Formula	System	Method	Remark	non-dissociative adsorption energy (negative if bound) [eV]
NH2/NH-terminated amorphous Si3N4 (4.3 NH2/nm², 4.3 NH/nm²)	bis(ethylbenzene)molybdenum adsorbed on a full inhibitor layer of acetic acid (bound by AcOH + NH2* → C2H3O2* + NH3; 4.3 per nm²), 1.16 nm² of surface per supercell	rev-vdW-DF2//r2SCAN+rVV10	not checked against measurements; crowded by its periodic images; one patch of a glass that a learned potential made; the slab has a lower form	-0.83
amorphous Al2O3 with 7.2 OH per nm²	MoO2Cl2 adsorbed on a full inhibitor layer of HCOOH (bound by HCOOH + OH* → CHO2* + H2O; 4.5 per nm²), less one molecule per cell,, 1.11 nm² cell	HSE06-D3(BJ)//r2SCAN+rVV10	not checked against measurements; one patch of a glass that a learned potential made; the slab has a lower form	-0.96
clean Mo(110) surface	tricarbonyl(trimethylenemethane)ruthenium adsorbed on a full inhibitor layer of pyridine (bound by pyridine → C5H4N* + ½ H2; 4.6 per nm²), 1.54 nm² of surface per supercell	rev-vdW-DF2//r2SCAN+rVV10	not checked against measurements	-0.42
methylated amorphous SiO2 with 2.8 × 10¹⁴ Si-CH3/cm² and 1.4 × 10¹⁴ OH/cm² (SiOCH model)	MoO2Cl2 adsorbed on a full inhibitor layer of (dimethylamino)trimethylsilane (bound by SiMe3(NMe2) + H* → SiC3H9* + C2H7N; 0.7 per nm²), 1.45 nm² of surface per supercell	rev-vdW-DF2//r2SCAN+rVV10	not checked against measurements; one patch of a glass that a learned potential made; the slab may have a lower form	-0.42
bare Ru(0001)	dicarbonyl(cyclopentadienyl)cobalt adsorbed on a full inhibitor layer of butanethiol (bound by BuSH → C4H9S* + ½ H2; 5.7 per nm²), 1.57 nm² cell	optB88-vdW//r2SCAN+rVV10	not checked against measurements	-0.52
clean W(110) surface	(cyclopentadienyl)tris(dimethylamido)hafnium adsorbed on a full inhibitor layer of trichloro(propyl)silane (bound by Si(nPr)Cl3 → SiC3H7* + 3 Cl*; 1.3 per nm²), less one molecule per cell,, 1.48 nm² of surface per supercell	optB88-vdW//r2SCAN+rVV10	not checked against measurements; the inhibitors move aside, over an unknown barrier	-2.71
clean TiN(100)	pentanenitrile adsorbed, 1.16 nm² of surface per supercell	RPBE//r2SCAN+rVV10	not checked against measurements	0.04
a-HfO2 (6.7 OH/nm²)	methoxo(methyl)bis(methylcyclopentadienyl)hafnium adsorbed on a full inhibitor layer of acetylacetone (enol) (bound by Hacac + OH* → C5H7O2* + H2O; 3.3 per nm²), less one molecule per cell,, 1.19 nm² of surface per supercell	rev-vdW-DF2//r2SCAN+rVV10	not checked against measurements; one patch of a glass that a learned potential made	-0.75